Computed values

Within rev-vdW-DF2, CaAgInSi2 in I-4m2 is found to have a volume of 20.9 Å3/atom.